CH2CHCHCH2 on Mo(110)
functional: detailed balance with unit sticking on RPBE//rev-vdW-DF2
remark: the same calculation in rev-vdW-DF2 missed its lab check on binding energies
base-10 logarithm of the desorption rate constant in s⁻¹ at 200 °C: 1.9
base-10 logarithm of the desorption rate constant in s⁻¹ at 300 °C: 4.8
base-10 logarithm of the desorption rate constant in s⁻¹ at 400 °C: 6.8

IrO3 on Ir(211)
functional: detailed balance with unit sticking on optB88-vdW//rev-vdW-DF2
remark: the same calculation in rev-vdW-DF2 missed its lab check on binding energies
base-10 logarithm of the desorption rate constant in s⁻¹ at 200 °C: -27.8
base-10 logarithm of the desorption rate constant in s⁻¹ at 300 °C: -19.8
base-10 logarithm of the desorption rate constant in s⁻¹ at 400 °C: -14.3

CH2NH on Ru(10-11)
functional: detailed balance with unit sticking on optB88-vdW//rev-vdW-DF2
remark: the same calculation in rev-vdW-DF2 missed its lab check on binding energies
base-10 logarithm of the desorption rate constant in s⁻¹ at 200 °C: -6.5
base-10 logarithm of the desorption rate constant in s⁻¹ at 300 °C: -2.3
base-10 logarithm of the desorption rate constant in s⁻¹ at 400 °C: 0.7

SiI2/MoSi2(10-11) (hexagonal phase, Si termination)
functional: detailed balance with unit sticking on optB88-vdW//rev-vdW-DF2
remark: the same calculation in rev-vdW-DF2 missed its lab check on binding energies; the surface itself rearranges
base-10 logarithm of the desorption rate constant in s⁻¹ at 200 °C: -9.8
base-10 logarithm of the desorption rate constant in s⁻¹ at 300 °C: -5.1
base-10 logarithm of the desorption rate constant in s⁻¹ at 400 °C: -1.8